YSc2MgO (space group P4/mmm)
functional: r²SCAN
maximum ρλ over the transport axes: 20.4 ×10⁻¹⁶ Ω m²

Ca3Zn9Ga2 (space group Immm)
functional: r²SCAN
maximum ρλ over the transport axes: 19.7 ×10⁻¹⁶ Ω m²

Zr3ZnC2 (space group P63/mmc)
functional: r²SCAN
maximum ρλ over the transport axes: 50.7 ×10⁻¹⁶ Ω m²

ScFeIn2 (space group Cmcm)
functional: r²SCAN
maximum ρλ over the transport axes: 19.8 ×10⁻¹⁶ Ω m²
current spin polarisation P: 30 %

LaMg5Ru2 (space group P4_2/ncm)
functional: r²SCAN
maximum ρλ over the transport axes: 36.7 ×10⁻¹⁶ Ω m²

BaCa2Ga4 (space group Immm)
functional: r²SCAN
maximum ρλ over the transport axes: 34.2 ×10⁻¹⁶ Ω m²

La5Mg4Zn4 (space group I4/m)
functional: r²SCAN
maximum ρλ over the transport axes: 30.0 ×10⁻¹⁶ Ω m²

Sr2Mg6Si3 (space group P-62m)
functional: r²SCAN
maximum ρλ over the transport axes: 66.6 ×10⁻¹⁶ Ω m²

ScMgCu (space group P-62m)
functional: r²SCAN
maximum ρλ over the transport axes: 17.8 ×10⁻¹⁶ Ω m²

La2IrPd3Si4 (space group P-4m2)
functional: r²SCAN
maximum ρλ over the transport axes: 67.4 ×10⁻¹⁶ Ω m²

La3GeTe2 (space group C2/c)
functional: r2SCAN+rVV10
maximum ρλ over the transport axes: 31.8 ×10⁻¹⁶ Ω m²

TiTaVIr (space group Pmmm)
functional: r²SCAN
maximum ρλ over the transport axes: 17.9 ×10⁻¹⁶ Ω m²